Simulation summary

* PtFeZr₄ in No. 97: DFT (r2SCAN) 4d-projected electron count per Zr site in the occupied bands 3.1, normalized first moment of the occupied Zr 4d projected density of states about E_F -1.55 eV, 3d-projected electron count per Fe site in the occupied bands 6.7, normalized first moment of the occupied Fe 3d projected density of states about E_F -2.66 eV, 5d-projected electron count per Pt site in the occupied bands 8.8, normalized first moment of the occupied Pt 5d projected density of states about E_F -4.42 eV